Simulation summary

r²SCAN run on Ba-In compound BaIn4 in P-1 finished: nearest-neighbour In–In distance = 2.94 Å, dNN(Ba–In) = 3.55 Å
r²SCAN run on lanthanum gold nitride La6AuN in R-3 finished: dNN(La–N) = 2.56 Å, dNN(La–Au) = 3.04 Å
r²SCAN run on Nb-Cr-Rh compound Nb2CrRh in P4/mmm finished: dNN(Nb–Cr) = 2.65 Å, dNN(Nb–Rh) = 2.77 Å
r²SCAN run on yttrium tin antimonide Y10Sn3Sb3 in P-62m finished: dNN(Y–Sb) = 3.06 Å, dNN(Y–Sn) = 3.07 Å
r²SCAN run on Li3Y2AcS6 in C2/m finished: dNN(Li–S) = 2.56 Å, dNN(Y–S) = 2.75 Å, dNN(Ac–S) = 2.95 Å
r²SCAN run on yttrium nickel ruthenium arsenide Y2Ni3RuAs4 in P-4m2 finished: dNN(Ni–As) = 2.31 Å, dNN(Ru–As) = 2.45 Å, dNN(Y–As) = 3.12 Å
r²SCAN run on Y-Sc-Mg compound YSc2Mg in Immm finished: dNN(Sc–Mg) = 3.08 Å, dNN(Y–Mg) = 3.22 Å
r²SCAN+U run on cesium potassium plutonium oxide Cs2KPuO5 in Immm finished: dNN(Pu–O) = 1.93 Å, dNN(Cs–O) = 3.02 Å, dNN(K–O) = 3.12 Å
r²SCAN run on La2Ni9Ga in Cmmm finished: nearest-neighbour Ni–Ni distance = 2.44 Å, dNN(Ni–Ga) = 2.47 Å, dNN(La–Ni) = 2.83 Å
r²SCAN run on V2Co12P7 in P-6 finished: dNN(Co–P) = 2.11 Å, dNN(V–P) = 2.66 Å
r²SCAN run on Y2SeF4 in R-3m finished: dNN(Y–F) = 2.26 Å, dNN(Y–Se) = 3.06 Å
r²SCAN run on potassium strontium lead oxide K2SrPbO4 in P2/m finished: dNN(Pb–O) = 2.15 Å, dNN(Sr–O) = 2.49 Å, dNN(K–O) = 2.69 Å